At the ωB97X-D3(BJ) level, SiF4 + GeH3 → SiF3 + GeH3F (abstraction, gas phase) shows a Ge-F distance (new bond in the second product) of 1.75 Å, a Ge-F Mayer bond order (new bond in the second product) of 0.92 and a Hirshfeld charge on the Ge in the second product of 0.41 e.
According to ωB97X-D3(BJ), the gas-phase abstraction TaF5 + GeH3 → TaF4 + GeH3F has a Ge-F distance (new bond in the second product) of 1.75 Å, a Ge-F Mayer bond order (new bond in the second product) of 0.92 and a Hirshfeld charge on the Ge in the second product of 0.41 e.